Calculated properties

tetragonal YB4 (yttrium tetraboride) (P4/mbm), point defect P_B (site 1 of 3), 1 of 32 replaced; DFT-HSE06; substitution energy E_sub: 3.73 eV
chalcostibite CuSbS2 (Pnma), Ge substituting for S (3-fold site), 1 in 16; DFT-PBEsol (remark: doubtful); substitution energy E_sub: 1.88 eV